DFT results

Compound	Space group	System	expt.	Functional	Remark	Result
NaRhF6	No. 225	-	-	DFT-r2SCAN	-	net magnetic moment 0.25 μB per atom
Zr3GeO8	No. 121	chromium dopant on a germanium site, 1/4 substitution	-	DFT-HSE06	-	calculated widest gap near the Fermi level 4.095 eV; calculated gap between filled and empty levels 4.095 eV; net spin moment of the cell 2 μB; largest spin moment on one atom 1.699 μB
Cs3AuGe4	Pmmn	(100) surface, 10.7 Å film	-	DFT-HSE06	-	calculated band gap 0.56 eV
Ag2SiS3	No. 14	-	density = 4.3988 g/cm³ (monoclinic, calculated from X-ray cell)	DFT-r2SCAN	-	lattice constant a 6.629 Å; lattice constant b 6.649 Å; lattice constant c 13.23 Å; density 4.390 g/cm³; mean distance to the nearest neighbour 2.261 Å; β of the conventional cell 118.1 °
Na3Ba3AsSb2	-	(10-10) thin film, approximately 7 Å thick, indexed in the unit cell of the ordered structure	-	PBEsol+D3	-	electron affinity 1.94 eV
TiRh2	No. 62	-	-	DFT-PBEsol	-	volume 14.0 Å³ per atom
MgPtCuIn	No. 216	cobalt dopant on a copper site, 1/8 substitution	-	DFT-HSE06	-	density of states within about 0.4 eV of the Fermi level 0.272 states/eV per atom; spin polarisation near the Fermi level -1.64 %; net spin moment of the cell 1.841 μB; largest spin moment on one atom 1.927 μB
ScHfPtPd	No. 216	neutral missing platinum atom, supercell size: 32 atoms	-	r2SCAN+SOC	-	density of states within about 0.4 eV of the Fermi level 0.776 states/eV per atom
Ti2Nb5Mo(100) surface	No. 139	film 4.6 angstroms in thickness	-	DFT-HSE06	doubtful: it includes the strain energy of another functional's geometry	surface energy 2.19 J/m²
Cd6TeS4Se	Cm	-	-	DFT-r2SCAN	-	density 5.077 g/cm³; mean distance to the nearest neighbour 2.584 Å; lattice constant a 15.75 Å; lattice constant b 4.282 Å; lattice constant c 10.16 Å; β of the conventional cell 105.5 °
CaSc2Zn9(100) surface	No. 12	film 8.5 angstroms in thickness	-	MACE-MPA-0 (machine-learned potential)	-	surface energy 1.12 J/m²
PdCuIn4	No. 123	-	-	DFT-r2SCAN	-	volume 21.3 Å³ per atom